Simulation summary

Calculations on Li on Zn's site next to a vacancy of O in wurtzite ZnO (P63mc) (in its lowest form at each charge) with HSE06 hybrid DFT (remark: not checked against measurements) yield a Fermi level above E_V at which the stable charge state changes between +1 and -1, for a hydrostatic volume change of -1.5% of 2.202 eV, a Fermi level above E_V at which the stable charge state changes between +1 and -1, for a hydrostatic volume change of +1.5% of 2.439 eV, a defect level E(+1/-1) − E_v, (001) biaxial strain of -2% of 2.138 eV, an ε(+1/-1) − E_VBM for the lowest-energy orientation under [100] uniaxial stress at -1% strain of 2.271 eV and an ε(+1/-1) − E_VBM for the lowest-energy orientation under [100] uniaxial stress at +1% strain of 2.331 eV.
With HSE06 hybrid DFT, we obtain for Fe on Hf's site in monoclinic HfO2 (P21/c) (in its lowest form at each charge) (remark: the supercell may bias an open shell's anisotropy; not checked against measurements) a Fermi level above E_V at which the stable charge state changes between -1 and -2, for a hydrostatic volume change of -1.5% of 3.637 eV, a Fermi level above E_V at which the stable charge state changes between -1 and -2, for a hydrostatic volume change of +1.5% of 3.447 eV, a defect level E(-1/-2) − E_v, (001) biaxial strain of -2% of 3.818 eV, a defect level E(-1/-2) − E_v, (001) biaxial strain of +2% of 3.303 eV, a (-1/-2) charge transition level above the VBM at -1% strain under uniaxial stress along [100] of 3.605 eV and a (-1/-2) charge transition level above the VBM at +1% strain under uniaxial stress along [100] of 3.464 eV.
Calculations on Sb on N's site in wurtzite GaN (P63mc) (in its lowest form at each charge) with HSE06 hybrid DFT (remark: the spin is unsure; not checked against measurements) yield a Fermi level above E_V at which the stable charge state changes between +2 and +1, for a hydrostatic volume change of -1.5% of 0.574 eV, a Fermi level above E_V at which the stable charge state changes between +2 and +1, for a hydrostatic volume change of +1.5% of 0.568 eV, a defect level E(+2/+1) − E_v, (001) biaxial strain of -2% of 0.610 eV, an ε(+2/+1) − E_VBM for the lowest-energy orientation under [100] uniaxial stress at -1% strain of 0.489 eV and an ε(+2/+1) − E_VBM for the lowest-energy orientation under [100] uniaxial stress at +1% strain of 0.493 eV.
With HSE06 hybrid DFT, we obtain for substitutional phosphorus on the oxygen site in alpha-quartz SiO2 (#154) (ground-state structure at each charge state q) (remark: the supercell may bias an open shell's anisotropy; not checked against measurements) a Fermi level above E_V at which the stable charge state changes between 0 and -1, for a hydrostatic volume change of -1.5% of 4.897 eV, a Fermi level above E_V at which the stable charge state changes between 0 and -1, for a hydrostatic volume change of +1.5% of 4.866 eV, a defect level E(0/-1) − E_v, (001) biaxial strain of -2% of 4.924 eV, a defect level E(0/-1) − E_v, (001) biaxial strain of +2% of 4.807 eV, an ε(0/-1) − E_VBM for the lowest-energy orientation under [100] uniaxial stress at -1% strain of 4.899 eV and an ε(0/-1) − E_VBM for the lowest-energy orientation under [100] uniaxial stress at +1% strain of 4.869 eV.